First-principles data

PtCuAl4 in I422, (100) surface, 9.1 Å film by DFT (LDA) → surface energy γ 1.57 J/m²